1. scandium gold oxide (Sc3AuO) [I4/mcm, tetragonal], neutral gold vacancy, calculated in a cell of 30 atoms: GGA-PBEsol electronic DOS in a window of about ±0.4 eV centered on the Fermi energy 0.602 states/eV per atom
2. Sc-Pt-Ga compound ScPt2Ga7 [I4/mmm, tetragonal], neutral gallium vacancy (4-fold site), calculated in a cell of 30 atoms: r2SCAN meta-GGA electronic DOS in a window of about ±0.4 eV centered on the Fermi energy 0.315 states/eV per atom
3. Mg-Y-Zr compound Mg6Y2Zr [P6/mmm, hexagonal], neutral magnesium vacancy, calculated in a cell of 27 atoms: HSE06 hybrid DFT electronic DOS in a window of about ±0.4 eV centered on the Fermi energy 0.706 states/eV per atom
4. zirconium platinum palladium silicide (Zr2Pt3PdSi4) [P-4m2, tetragonal], neutral zirconium self-interstitial, calculated in a cell of 40 atoms: HSE06 hybrid DFT electronic DOS in a window of about ±0.4 eV centered on the Fermi energy 0.320 states/eV per atom
5. In-Al compound InAl8 [I4/mmm, tetragonal], neutral aluminum vacancy (next to 11 Al and 1 In), calculated in a cell of 27 atoms: r2SCAN+SOC (remark: doubtful) electronic DOS in a window of about ±0.4 eV centered on the Fermi energy 0.356 states/eV per atom
6. calcium titanium oxide (CaTi2O4) [Cmcm, orthorhombic], substitutional zinc impurity at the titanium site, 1 of 12 replaced: HSE06 hybrid DFT electronic DOS in a window of about ±0.4 eV centered on the Fermi energy 0.041 states/eV per atom
7. Pt-Pd-Ni compound PtPd4Ni4 [I4/mmm, tetragonal], substitutional gold impurity at the nickel site, 1 of 12 replaced: DFT-LDA electronic DOS in a window of about ±0.4 eV centered on the Fermi energy 1.562 states/eV per atom, spin polarisation of the electronic states near the Fermi level -49.99 %, total magnetic moment per cell 12.9 μ_B, largest on-site spin moment 0.808 μ_B
8. niobium boride (Nb2B3) [C2/c, monoclinic], substitutional tantalum impurity at the niobium site (12-fold site), 1 of 20 replaced: DFT-LDA electronic DOS in a window of about ±0.4 eV centered on the Fermi energy 0.287 states/eV per atom
9. Ta-Nb-W-Mo compound TaNbW4Mo10 [P4/mmm, tetragonal]: r2SCAN meta-GGA electronic DOS in a window of about ±0.4 eV centered on the Fermi energy 0.458 states/eV per atom, E_mix (ref. NbW2Mo5 and TaW2Mo5, both I4/mmm) -0.160 meV/atom
10. barium magnesium aluminum germanide (Ba2Mg3AlGe4) [P-4m2, tetragonal], neutral barium self-interstitial, calculated in a cell of 30 atoms: optB88-vdW electronic DOS in a window of about ±0.4 eV centered on the Fermi energy 0.224 states/eV per atom
11. Ag-Cu compound Ag5Cu3 [Pmm2, orthorhombic], substitutional indium impurity at the silver site (next to 7 Ag and 6 Cu), 1 of 20 replaced: HSE06 hybrid DFT electronic DOS in a window of about ±0.4 eV centered on the Fermi energy 0.248 states/eV per atom
12. Pd-Au-Sn compound PdAu6Sn [P-6m2, hexagonal], substitutional antimony impurity at the tin site, 1 of 6 replaced: GGA-PBEsol electronic DOS in a window of about ±0.4 eV centered on the Fermi energy 0.329 states/eV per atom
13. calcium carbide (CaC6) [P63/mmc, hexagonal]: MGGAC electronic DOS in a window of about ±0.4 eV centered on the Fermi energy 0.196 states/eV per atom
14. Hf-Pd-In compound HfPd2In [P4/mmm, tetragonal], neutral hafnium vacancy, calculated in a cell of 32 atoms: HSE06 hybrid DFT electronic DOS in a window of about ±0.4 eV centered on the Fermi energy 0.407 states/eV per atom
15. cobalt nickel boride (Co2NiB) [C2, monoclinic], substitutional iron impurity at the nickel site, 1 of 8 replaced: HSE06 hybrid DFT electronic DOS in a window of about ±0.4 eV centered on the Fermi energy 0.225 states/eV per atom, spin polarisation of the electronic states near the Fermi level -8.54 %, total magnetic moment per cell 33.66 μ_B, largest on-site spin moment 3.113 μ_B
16. Pd-Sn compound Pd5Sn [R32, rhombohedral]: r2SCAN meta-GGA electronic DOS in a window of about ±0.4 eV centered on the Fermi energy 0.685 states/eV per atom, GH 44.91 GPa, Hill-averaged Young's modulus 124.0 GPa, elastic stiffness c11 245.2 GPa, elastic stiffness c12 158.1 GPa, elastic stiffness c13 120.8 GPa